DFT results

crystal & space group & functional & atomic volume [Å³ per atom] \\
\hline
Mg₂Ni₂Al & I4/mmm, #139 & DFT (r2SCAN) & 14.6 \\